Computed values

Q: What does PET-OMAD-S (machine-learned potential) give for YAg2GaAl (P4/nmm)?
A: The isotropic shear modulus μ (Hill approximation) is 30.12 GPa, the polycrystalline Young's modulus (Hill) is 81.28 GPa, the elastic modulus C11 is 105.5 GPa, the elastic modulus C12 is 77.56 GPa, the elastic modulus C13 is 80.11 GPa and the elastic modulus C33 is 126.4 GPa.

Q: What does vdW-DF2 give for BaMgO2 (P4/nmm)?
A: The calculated widest band gap in the vicinity of the Fermi level is 2.768 eV and the calculated energy gap between occupied and unoccupied states is 2.768 eV.